| compound | case | method | remark | ε(+4/+3) − E_VBM(β-Ga2O3) [eV] |
|---|---|---|---|---|
| an O vacancy with added 2 H near the interface of amorphous SiO2 on β-Ga2O3(-201) | 1.0 Å into the β-Ga2O3 from interface 1 | TASK | one site in one model; a metastable level in HSE06; the passivant doesn't stay bonded at the defect; the defect moves or rebonds away from this site; a nearby site is lower; a lower state of another sort isn't counted; includes a wider rearrangement of the stack; its depth differs with its charge; the same calculation in HSE06 missed its lab check | 1.53 |